When MgCdZn₂S₄ (magnesium cadmium zinc sulfide) (space group Amm2) is calculated with MACE-MPA-0+D3(BJ) (machine-learned potential), the volume is 21.5 Å³ per atom.
When Ca₄TeSBr₂ (space group P2/m) is calculated with PET-OMat-S (machine-learned potential), the shear modulus (Hill average) is 18.20 GPa, the Young's modulus (Hill average) is 45.44 GPa, the highest zone-centre vibration of the computed cell is 251.5 cm⁻¹, the Poisson's ratio (Hill average) is 0.248, the longitudinal speed of sound in a polycrystal is 3.916 km/s and the transverse speed of sound in a polycrystal is 2.266 km/s.